First-principles data

| Crystal | Space group | Functional | Cell volume per atom [Å³/atom] |
|---|---|---|---|
| Ta3NbO6 | P-1 | HSE | 13.6 |